Calculated properties

Crystal	Case	Method	Remark	Energy of the initial state relative to the neutral dangling bond alone and HCl in the gas [eV]
Si dangling bond with two C back-bonds and one N back-bond near the nitridated SiO2/4H-SiC(11-20) interface	0.6 Å into the 4H-SiC from interface 1, total charge 0, reaction: Si• + HCl → Si-Cl + H	HSE06	one path at one site in one model; the start is hardly a minimum; the reactants have a lower arrangement; not checked against measurements	1.03